crystal; symmetry; theory; total magnetic moment per atom [Bohr magnetons per atom]
LiSrSb; P63/mmc; DFT-r2SCAN; 0.00
Na2BC3N3; P-62m; DFT-r2SCAN; 0.00